Computed values

wet chemical oxidation of the Ge-Sn bond in GeSn (cluster model Ge(OH)<sub>3</sub>-SnH<sub>3</sub>) by aqueous H<sub>2</sub>O<sub>2</sub>, explicit solvation by 3 extra H2O, etchant conc. 1 M, nonconcerted oxidation, alternate mechanism to the lowest found by ωB97M-V/SMD//B3LYP-D4 (remark: this method missed its lab check) → Gibbs energy barrier at 25 °C (largest rise from the reactants or any minimum reached first) 130.6 kJ/mol
aqueous In(OH)<sub>2</sub>(H<sub>2</sub>O)-PH<sub>2</sub> + HF<sub>2</sub>⁻ reaction (In–P cleavage, InP cluster model), 3 additional explicit water molecules, 1 M etchant, pathway in which the metal first binds the incoming group by ωB97M-V/C-PCM//B3LYP-D4 (remark: this method missed its lab check; the metal has fewer neighbors than in many solids, so may react far more easily than its film; the metal may hold too few waters; ωB97M-V's barriers on metals are below measured ones) → Gibbs energy barrier at 25 °C (largest rise from the reactants or any minimum reached first, even off the path) 89.6 kJ/mol, log10 of the Eyring rate per bond in s⁻¹ (25 °C, 1 mol/L of etchant) -2.9
aqueous GeH<sub>2</sub>(OH)-SiH<sub>3</sub> + HF<sub>2</sub>⁻ reaction (Ge–Si cleavage, SiGe cluster model), 1 M etchant, 3 more waters treated explicitly, associative channel, distinct from the lowest-lying path found by ωB97M-V/SMD//B3LYP-D4 (remark: this method missed its lab check; ωB97M-V's barriers for Ge and SiGe are far above those from measured etch rates) → Gibbs energy barrier at 25 °C (largest rise from the reactants or any minimum reached first) 147.0 kJ/mol
cleavage of the Si–C bond in SiF<sub>3</sub>-CH<sub>3</sub>, a molecular model of low-k organosilicate glass, by the F⁻ ion in water, 1 M etchant, 2 more waters treated explicitly, associative channel, distinct from the lowest-lying path found by r2SCAN-D4/SMD//B3LYP-D4 (remark: this method missed its lab check; rough, as a constrained structure stands in for a saddle) → Gibbs energy barrier at 25 °C (largest rise from the reactants or any minimum reached first) 115.4 kJ/mol
HF-induced Si–C bond scission in SiF<sub>3</sub>–CH<sub>3</sub> (low-k OSG cluster model) in water, with 2 extra explicit water molecules and 1 M etchant, via an associative route by LC-ωPBE-D3(BJ)/SMD//B3LYP-D4 (remark: this method missed its lab check) → Gibbs energy barrier at 25 °C (largest rise from the reactants or any minimum reached first) 144.6 kJ/mol, log10 of the Eyring rate per bond in s⁻¹ (25 °C, 1 mol/L of etchant) -12.5
the aqueous cleavage of the Si-C bond of Si(CH2SiH3)(OH)2-CH2SiH3 (a cluster model of SiC or SiCO) by HF, 3 further explicit waters, etchant at 1 mol/L, dissociative path by ωB97M-V/C-PCM//B3LYP-D4 (remark: this method missed its lab check) → Gibbs energy barrier at 25 °C (largest rise from the reactants or any minimum reached first) 154.8 kJ/mol, log10 of the Eyring rate per bond in s⁻¹ (25 °C, 1 mol/L of etchant) -14.3
the aqueous cleavage of the Si-O bond of Si(OH)3-OSn(OH)3 (a cluster model of a silicate of Sn) by F⁻, 3 further explicit waters, etchant at 1 mol/L, associative path by ωB97M-V/SMD//B3LYP-D4 (remark: this method missed its lab check; the metal has fewer neighbors than in many solids, so may react far more easily than its film; the metal may hold too few waters; forms with a further bridge, which can be much lower, were left out) → Gibbs energy barrier at 25 °C (largest rise from the reactants or any minimum reached first) 61.1 kJ/mol, log10 of the Eyring rate per bond in s⁻¹ (25 °C, 1 mol/L of etchant) 2.1
aqueous etch step in which H2O, aided by the F⁻ ion, breaks the Si-O bond of the SiO<sub>2</sub> model cluster Si(OSiH<sub>3</sub>)F<sub>2</sub>-OSiH<sub>3</sub>, with 3 extra explicit water molecules and 1 M etchant, via an associative route by ωB97M-V/C-PCM//B3LYP-D4 (remark: this method missed its lab check) → Gibbs energy barrier at 25 °C (largest rise from the reactants or any minimum reached first) 41.5 kJ/mol, log10 of the Eyring rate per bond in s⁻¹ (25 °C, 1 mol/L of etchant) 5.5